DFT results

Within PW6B95-D3(BJ)//ωB97X-D3(BJ) (ωB97X-V for some structures), the reaction of Ni(tmeda)Cl2 with NH2 in the gas phase to form Ni(CH3N(CH2)CH2CH2N(CH3)CH3)Cl2 + NH3 (tmeda: tetramethylethylenediamine) (remark: the same calculation in ωB97M-V missed its lab check on activation energies; spin-contaminated) is found to have an activation enthalpy at 298 K (from separated reactants, doublet path) of 21.1 kJ/mol.